Simulation summary

Within DFT-HSE06, the (0001) surface of MnPt2Sn4 (R-3m) (9.1 Å film) is found to have a D(E) averaged from about 0.2 eV below to about 0.2 eV above EF of 0.388 states/eV per atom, a spin polarization near the Fermi level of 28.30 % and a maximum local spin moment of 4.312 Bohr magnetons. a Ga5Co4Fe(110) slab (P4/mmm) (8.0 Å slab) was studied in DFT-HSE06 (remark: doubtful: it includes the strain energy of another functional's geometry), where its specific surface energy equals 0.44 J m-2. SrRh6As4 (P-6m2) was studied in DFT-r2SCAN, where its D(E) averaged from about 0.4 eV below to about 0.4 eV above EF equals 0.457 states/eV per atom. Within DFT-HSE06, the (100) surface of CdHg2S3 (Imm2) (6.2 Å film) is found to have a calculated bandgap of 1.98 eV.